First-principles data

## [Sb(C3H2O4)(OH)(H2O)2] (solvent: water), square pyramidal, singlet, ligand bound by 2 carboxyl O; ligand, in any protonation state: malonate
B3LYP-D4/C-PCM with 12 explicit outer waters results
mean Sb–O_carboxyl distance: 2.154 Å
Sb–O(H) bond length (avg.): 2.005 Å
d_avg(Sb–OH₂): 2.572 Å
number of solute–outer water hydrogen bonds with the solute as donor: 4
number of solute–outer water hydrogen bonds with the solute as acceptor: 5